near-interface Si dangling bond with three O neighbours in SiO2/Si(001) (model 4), 3.8 Å into the amorphous SiO2 from interface 1, total charge +1, reaction: Si-H + H on an anion → bare Si + H2 by r2SCAN meta-GGA (remark: one path at one site in one model; the bonds that change differ from those named; the reactants have a lower arrangement; only H's modes are counted; the same calculation in HSE06 missed its lab check) → zero-point correction to the forward barrier (with hydrogen) -0.132 eV, zero-point correction to the forward barrier (with deuterium) -0.094 eV, zero-point correction to the reverse barrier (with hydrogen) 0.052 eV, zero-point correction to the reverse barrier (with deuterium) 0.037 eV, zero-point correction to the reaction energy (with hydrogen) -0.185 eV, zero-point correction to the reaction energy (with deuterium) -0.131 eV
SiH3Cl on Si-terminated C54 TiSi2(111) with a preadsorbed fluorine density of 15.4 × 10¹⁴ atoms/cm², lateral cell area: 1.36 nm² by r2SCAN+rVV10//rev-vdW-DF2 (remark: the same calculation in rev-vdW-DF2 missed its lab check on clean surfaces; the surface itself rearranges; the layer rearranges into a lower form than its reference; the layer has a lower arrangement that the search missed; may include a further rebuilding of the surface) → adsorption energy (negative if bound) -0.28 eV
adsorbate-free Co (0001) facet, O atom (bonded to C, and to 2 Co of the surface) of intact adsorbed tBuCOOH, surface coverage 1.19 nm⁻² by r2SCAN ΔSCF on r2SCAN+rVV10 geometries (remark: its lab check passed, but had no case like this) → core-level O 1s binding energy (from the Fermi level, calibrated to one measured line) 532.62 eV
Ga vacancy near the Al2SiO5/GaN(0001) interface, 6.1 Å into GaN from interface 1, Ga-polarity (0001) face of GaN touching Al2SiO5, 4 bonds to N by HSE06 hybrid DFT (remark: one site in one model; the defect moves or rebonds away from this site; not converged with the cell's size; an unsure charge correction; this method missed its lab check) → transition level above valence band of GaN (+4/+3) 0.33 eV, transition level below conduction band of GaN (+4/+3) 2.88 eV, transition level above valence band of amorphous Al2SiO5 (+4/+3) 1.11 eV, transition level below conduction band of amorphous Al2SiO5 (+4/+3) 4.60 eV
amorphous Ta2O5 with 4.7 OH per nm², etch step *Ta + *OH + HF(g) + NH3(g) → *Ta-F + H2O(g) + NH3(g) (HF turning OH into H2O, with NH3 as the proton's relay), at a site with one Ta that starts bonded to O at 1.88, O at 1.89, O at 1.90, O at 1.91 and O at 2.05 Å, 1.27 nm² cell by HSE06-D3(BJ)//r2SCAN+rVV10 (remark: not checked against measurements; a better way to the gas may need less; a higher saddle may lie on the way; one patch of a glass that a learned potential made; the saddle covers only a later part of the step; the surface is metastable, as it has a lower form) → overall barrier (largest rise from any state to a later one, desorption included) 1.47 eV
monoclinic HfO2 (P21/c, monoclinic), W-Al pair (W_{Hf}–Al_{Hf}), charge 0, spin 1/2, about C1 symmetry, nucleus: Al with 6 O at 1.85 to 2.18 Å, part of the defect, 3.8 Å from the atom with the most spin by DD-PBE0 on HSE06 geometries → quadrupole coupling eQVzz/h of ²⁷Al -4.21 MHz, net spin on the atom (in its Voronoi cell) 0.001 electrons
H in place of one Al atom 2.1 Å below the Al/Ru-terminated RuAl(110) surface, H sits at the side of the vacancy, whose formation is included by rev-vdW-DF2 (remark: this method missed its lab check on pure metals; metastable, as a structure with a displaced host atom lies over 1 eV lower) → substitution energy (H taken from gaseous ½ H2, Al returned to solid Al) 3.57 eV, segregation energy (from the like site 4.2 Å deep, negative if this site is favored) -0.35 eV
monoclinic ZrO2 (P21/c, monoclinic), O-Ti pair (O_{i}–Ti_{Zr}), charge +1, spin 1/2, about C1 symmetry, nucleus: O with 1 O at 1.35 Å, 1 Ti at 2.11 Å and 2 Zr at 2.37 to 2.42 Å, 1.35 Å from the atom with the most spin by HSE06 hybrid DFT → principal ¹⁷O hyperfine value (smallest in size) 16.6 MHz, principal ¹⁷O hyperfine value (middle in size) 22.8 MHz, principal ¹⁷O hyperfine value (largest in size) -119 MHz, core-polarization part of the isotropic ¹⁷O hyperfine coupling 36.7 MHz
overall reaction 7 Al(CH3)3(g) + 1 ZrF4(g) ⟶ ZrAl3(s) + 4 AlF(g) + 21 CH3(g) by optB88-vdW//rev-vdW-DF2 (remark: this method missed its lab check, putting depositions too far uphill) → electronic reaction energy 42.00 eV, reaction free energy with each gas at 1 bar (200 °C) 29.27 eV, reaction free energy with each gas at 1 bar (300 °C) 27.02 eV, reaction free energy with each gas at 1 bar (400 °C) 24.79 eV
diamond (C), substitutional Na impurity, charge 0, spin 3/2, about Td symmetry, nucleus: C with 4 C at 1.52 to 1.55 Å, 2.28 Å from the atom with the most spin, mean of 12 alike by HSE06 hybrid DFT → isotropic ¹³C hyperfine coupling a 12.0 MHz, axial ¹³C hyperfine coupling b (A∥ = a + 2b) 1.60 MHz, net spin on the atom (in its Voronoi cell) 0.037 electrons, net s spin on the atom (in its PAW sphere) 0.005 electrons, net p spin on the atom (in its PAW sphere) 0.022 electrons
Al-site-doped AlSb (F-43m) with 2.7×10²⁰ Sn atoms per cm³ (1.56% of that sublattice), non-SOC calculation, ordered array of charge-neutral dopants, undoped r2SCAN+rVV10 cell parameters by LAK on r2SCAN geometries (remark: not checked against measurements) → shift of the valence band edge on doping (aligned at the host's cores) -0.010 eV, spectral weight kept by the valence band edge 100 %, share of the valence band edge on Sn 0.5 %, spin splitting of the valence band edge (minority minus majority) 0.004 eV, shift of the conduction band edge on doping (aligned at the host's cores) -0.031 eV, spectral weight kept by the conduction band edge 59 %
hydroxylated bixbyite Y2O3(111), with 3.1 bridging OH per nm², C atom (in C2H6Al; bonded to 3 H and Al; C-Al 1.99 Å) of the adsorbed product of the step O-H* + AlMe3 → O-AlMe2* + CH4, coverage 0.52 per nm² by HSE06 ΔSCF on r2SCAN+rVV10 geometries (remark: not checked against measurements; the product may have lower forms) → core-level C 1s binding-energy shift (relative to C bonded to 3 H and Al in gaseous AlMe3) -1.97 eV